Simulation summary

Crystal & Case & Method & Remark & Result \\
\hline
RuO4 on 4H-polytype SiC(0001) whose top Si atoms each carry one OH & coverage 1.02 per nm², intact & r²SCAN+rVV10 & the gap nearly closes, so it's sensitive to the cell and method; an idealized termination & shortest hydrogen bond (O-H···O, from the surface's H to the acceptor) 2.11 Å; largest change in Ru-O bond length on adsorption 0.004 Å \\
aniline adsorbed on α-cristobalite SiO2(101) with 2.4 OSiMe3 and 2.4 OH per nm² & coverage 0.61 per nm², intact & r²SCAN+rVV10 & distant slab atoms move, so it may depend on the cell's size; one of several forms of this termination & shortest hydrogen bond (O-H···N, from the surface's H to the acceptor) 1.85 Å; largest change in C-N bond length on adsorption 0.019 Å \\
Hf(MeCp)2Me(OMe) adsorbed on hydroxylated α-Al2O3(0001), with 15.3 bridging OH per nm² & coverage 0.73 per nm², intact & r²SCAN+rVV10 & - & shortest hydrogen bond (O-H···O, from the surface's H to the acceptor) 2.13 Å; largest change in Hf-O bond length on adsorption 0.045 Å; largest change in Hf-C bond length on adsorption 0.038 Å; largest change in C-O bond length on adsorption 0.020 Å \\
adsorbed HCOOH on the O-terminated TiN(111) surface, where O fully occupies the next N layer and every third O carries one H & coverage 1.08 per nm², intact & r²SCAN+rVV10 & an idealized termination & shortest hydrogen bond (O-H···O, from the adsorbate's H to the acceptor) 1.53 Å; largest change in O-H bond length on adsorption 0.054 Å; largest change in C-O bond length on adsorption -0.035 Å; largest change in C-H bond length on adsorption 0.000 Å \\